Within r2SCAN+rVV10, Mg(0001) on a SnS₂(0001) substrate is found to have a shortest distance across of 2.38 Å and an interface dipole of -1.39 eV.

Pmmn CuTe(001) on Cmcm CsCuO(110) was studied in r2SCAN+rVV10, where its shortest distance across equals 3.69 Å and its interface dipole equals 2.97 eV.

Within r2SCAN+rVV10, Pt(111) on a HgCdO₂(111̄) substrate is found to have a shortest distance across of 2.07 Å and an interface dipole of 1.08 eV.

Within r2SCAN+rVV10, Fm-3m Pt(100) on P-4m2 AlInAs2(001) [zincblende (100)] is found to have a shortest distance across of 2.43 Å and an interface dipole of 1.80 eV.

Within r2SCAN+rVV10, Pt(100) on a LiCoO₂(101̄4) substrate, coincidence cell 2 is found to have a shortest distance across of 2.11 Å and an interface dipole of 1.73 eV.

Pnma Co2Si(001) on C2/m HgCdO2(11-1) was studied in r2SCAN+rVV10, where its shortest distance across equals 1.65 Å and its interface dipole equals 0.191 eV.

V₆C₅(0001) on a CsH(110) substrate, coincidence cell 2 was studied in r2SCAN+rVV10, where its shortest distance across equals 1.94 Å and its interface dipole equals 4.45 eV.

Within r2SCAN+rVV10, Ta₂GaC(0001) on a Ba₂OTe(001) substrate is found to have a shortest distance across of 2.88 Å and an interface dipole of 3.09 eV.

TaSi₂(101̄1) on a cubic GaN(110) substrate was studied in r2SCAN+rVV10, where its shortest distance across equals 1.74 Å and its interface dipole equals -0.0710 eV.

Pm-3m SrTl(110) on I-42d CdSiAs2(110) was studied in r2SCAN+rVV10, where its shortest distance across equals 2.95 Å and its interface dipole equals -1.42 eV.

Mg(0001) on a ScAuSn(100) substrate was studied in r2SCAN+rVV10, where its shortest distance across equals 2.54 Å and its interface dipole equals -0.166 eV.

Rb₂CaH₄(001) on a SiO₂(110) [I4̄2d] substrate, coincidence cell 2 was studied in r2SCAN+rVV10, where its shortest distance across equals 1.47 Å.

Within r2SCAN+rVV10, PtSe₂(0001) on a BiOF(001) substrate is found to have a shortest distance across of 2.99 Å and an interface dipole of -0.0626 eV.

Within r2SCAN+rVV10, Al(111) on a Bi₂Ti₄O₁₁(201) substrate is found to have a shortest distance across of 1.79 Å and an interface dipole of -0.610 eV.

Within r2SCAN+rVV10, Bi₂MoO₆(100) on a WSe₂(0001) substrate is found to have a shortest distance across of 3.12 Å and an interface dipole of 0.175 eV.

Within r2SCAN+rVV10, Ti₂AlC(0001) on a PbS(111) substrate is found to have a shortest distance across of 2.42 Å and an interface dipole of 1.50 eV.

Pm-3m PrHg(110) on Pm-3m SrTiO3(110) was studied in r2SCAN+rVV10, where its shortest distance across equals 2.40 Å and its interface dipole equals -0.540 eV.

Within r2SCAN+rVV10, Li(100) on a trigonal GeO₂(011̄1) substrate, coincidence cell 2 is found to have a shortest distance across of 1.83 Å.

Within r2SCAN+rVV10, YZn(110) on a La₂Zr₂O₇(110) substrate is found to have a shortest distance across of 2.12 Å and an interface dipole of 1.37 eV.

Within r2SCAN+rVV10, hexagonal YSi₂(101̄1) on an InGaSb₂(100) [zincblende (110)] substrate is found to have a shortest distance across of 2.45 Å and an interface dipole of -0.400 eV.

Within r2SCAN+rVV10, Ca(110) on a Bi₂TeO₅(100) substrate, coincidence cell 2 is found to have a shortest distance across of 2.13 Å and an interface dipole of -0.323 eV.

Within r2SCAN+rVV10, NbP(001) on a CdTe(100) substrate is found to have a shortest distance across of 2.87 Å and an interface dipole of 0.253 eV.

Within r2SCAN+rVV10, AuSn(101̄1) on a PbTe(100) substrate is found to have a shortest distance across of 2.72 Å and an interface dipole of 0.547 eV.

Within r2SCAN+rVV10, Fm-3m Rh(111) on Pnnm InS(010), fit 2 is found to have a shortest distance across of 2.27 Å and an interface dipole of -0.0853 eV.